Calculated properties

Zn16TcP7N24 in Pm by r2SCANh => calculated fundamental gap including spin–orbit effects 1.48 eV, mass density 5.53 g/cm3, E_compound − E_competing phases 15 meV atom⁻¹
Ag4PbMg7Ga4Se16 in P-4 by HSEsol => calculated fundamental gap including spin–orbit effects 1.21 eV, mass density 4.74 g/cm3, E_compound − E_competing phases 47 meV atom⁻¹
AgSc15O16(SeO3)8 in P1 by HSE => calculated fundamental gap including spin–orbit effects 2.13 eV
Y2Bi12PtRuO24 in P-1 by HSE => calculated fundamental gap including spin–orbit effects 2.11 eV
Na15SrO(CN2)7(OH) in Cm by HSE => calculated fundamental gap including spin–orbit effects 4.53 eV
magnesium cadmium tin selenide (Mg5Cd24SnSe30) in P1 by HSEsol => calculated fundamental gap including spin–orbit effects 0.90 eV, mass density 5.28 g/cm3, E_compound − E_competing phases 23 meV atom⁻¹
Sr3Hg9TeS11 in P1 by HSE => calculated fundamental gap including spin–orbit effects 2.04 eV
Mg16Cd7GeSe8S16 in Pm by HSEsol => calculated fundamental gap including spin–orbit effects 2.08 eV, mass density 3.43 g/cm3, E_compound − E_competing phases 81 meV atom⁻¹
calcium silver cadmium telluride (Ca5Ag12CdTe12) in P-31m by HSEsol => calculated fundamental gap including spin–orbit effects 0.52 eV, mass density 6.59 g/cm3, E_compound − E_competing phases 16 meV atom⁻¹
Bi16Ge2Si10O47(O2) in P1 by HSEsol => calculated fundamental gap including spin–orbit effects 4.55 eV, mass density 6.90 g/cm3, E_compound − E_competing phases 26 meV atom⁻¹
Li6Ag3Ta15O44 in R-3 by r²SCAN => calculated fundamental gap including spin–orbit effects 0.70 eV
lead zirconium tin oxide (PbZr23Sn8O64) in P-42m by HSE => calculated fundamental gap including spin–orbit effects 3.89 eV
Y23AgAl8O48 in Pm by HSE => calculated fundamental gap including spin–orbit effects 2.63 eV
Ti8Ge16O47Te in P1 by HSE => calculated fundamental gap including spin–orbit effects 2.64 eV, mass density 4.27 g/cm3, E_compound − E_competing phases 55 meV atom⁻¹
Ag16Cd8SnGe8S31 in P1 by r2SCANh => calculated fundamental gap including spin–orbit effects 0.95 eV, mass density 4.83 g/cm3, E_compound − E_competing phases 34 meV atom⁻¹
copper titanium tantalum oxide (Cu3Ti4TaO12) in P63/mcm by HSE => calculated fundamental gap including spin–orbit effects 2.39 eV
Cu9Mg4Cd2Sb3O18 in C2/m by HSE => calculated fundamental gap including spin–orbit effects 2.03 eV
Ba18Y11Mo6SbO54 in P-1 by HSE => calculated fundamental gap including spin–orbit effects 1.04 eV
sodium copper molybdenum oxide (Na7CuMo4O16) in P2/m by HSE => calculated fundamental gap including spin–orbit effects 2.95 eV
Tl31Bi(P2O7)8 in Cm by HSE => calculated fundamental gap including spin–orbit effects 1.72 eV
bismuth aluminum nitride (BiAl40N39) in Cm by HSE => calculated fundamental gap including spin–orbit effects 2.96 eV
lanthanum neodymium gallium oxide (LaNd3Ga4O12) in Pm by HSE (remark: 4f levels left out) => calculated fundamental gap including spin–orbit effects 5.54 eV
Zn2NiRe2TeO14 in P-31c by HSE => calculated fundamental gap including spin–orbit effects 2.86 eV
Sr2Be2O3Te in P-6 by HSE => calculated fundamental gap including spin–orbit effects 3.23 eV, E_compound − E_competing phases 23 meV atom⁻¹